DFT results

Formula  Symmetry  Method  Reflectance at 450 nm [%]  Reflectance at 550 nm [%]  Reflectance at 633 nm [%]  Reflectance at 650 nm [%]
tetragonal La2Rh5InSi2  P4/mbm, No. 127  DFT-r2SCAN  42  47  50  49
monoclinic Zr4Pt2In5  P2/m, No. 10  DFT-r2SCAN  52  54  56  56
tetragonal La2Pt4Zn3Al  P-4m2, No. 115  DFT-r2SCAN  49  48  59  60
orthorhombic PdAg3  Pmmn, No. 59  DFT-r2SCAN  52  52  58  60
tetragonal YPd15In4  P4/mmm, No. 123  DFT-r2SCAN  56  64  64  63
orthorhombic TiIr  Cmcm, No. 63  DFT-r2SCAN  55  55  56  56
hexagonal Ag3GaAl3  P63/m, No. 176  DFT-r2SCAN  78  79  80  81
orthorhombic TmPdGa2  Cmcm, No. 63  DFT-r2SCAN  49  53  54  55
hexagonal Sc3NiIn  P63/mmc, No. 194  DFT-r2SCAN  50  54  54  54
La3Zn3Al8  Immm  DFT-r2SCAN  64  61  62  62
monoclinic BaAsN  C2/m, No. 12  r2SCAN+rVV10  28  18  18  19
hexagonal Nb3V2Si3  P63/mcm, No. 193  DFT-r2SCAN  50  51  56  56